Calculated properties

| crystal | symmetry | system | functional | shortest distance from H to the nearest H [Å] | shortest distance from H to the nearest N [Å] | shortest distance from H to the nearest W [Å] | shortest distance from N to the nearest N [Å] | shortest distance from N to the nearest W [Å] | shortest distance from W to the nearest W [Å] |
|---|---|---|---|---|---|---|---|---|---|
| W2N | I41/amd | H randomly substituted for N, concentration 36% on the nitrogen sublattice, 12.0 per 100 sites overall | GGA-PBEsol | 2.74 | 2.83 | 1.96 | 2.74 | 2.04 | 2.65 |